Computed values

Crystal, Symmetry, Method, Volume [Å³/atom]
VTaLi₂O₆, "R3, no. 146", PET-OMat-S (machine-learned potential), 10